Crystal  Symmetry  Method  Result
V2AuN  R-3m  r2SCAN  lightness in the CIE L*a*b* color space 81; color coordinate a* -3; CIELAB yellow-blue coordinate b* 1; CIELAB chroma C* 4
SrMg6Ni6  Immm  r2SCAN  formation enthalpy -0.05 eV/atom
Tl2PdF6  P-3m1  r2SCAN  V/N 15.9 Å³ per atom
D019 Mg3Al  -  r2SCAN  incompressibility 48 GPa
CdGaSbTe  R3m  r2SCAN+SOC  spin-splitting energy ΔE (VB) 0.00 meV; coefficient α of the SOC-induced valence-band spin splitting 0.06 eV Å; conduction-electron spin splitting 3 meV; spin-splitting coefficient α_CB 0.89 eV Å
ordered ScGa2.5Al0.5  Pbam  r2SCAN  mean Sc Bader volume 11.2 Å3; mean Ga Bader volume 19.4 Å3; mean Al Bader volume 15.2 Å3
Fe16SiC4  C2/m  r2SCAN  average Bader charge of Fe 0.35 e; average Bader charge of Si -0.37 e; average Bader charge of C -1.33 e
US2Cl2  C2/m  r2SCAN+rVV10  conduction-band effective mass 14.00 mₑ